DFT results

AgDy2Rh (Fm-3m, no. 225) / DFT (r2SCAN) / average volume per atom: 21.4 A^3/atom
Al2AsFeO7 (Cm, no. 8) / r2SCAN+U / average volume per atom: 11.1 A^3/atom
BLi2Mg2N3 (P-4m2, no. 115) / DFT (r2SCAN) / average volume per atom: 11.6 A^3/atom
Al2CuSc (Cmcm, no. 63) / DFT (r2SCAN) / average volume per atom: 16.3 A^3/atom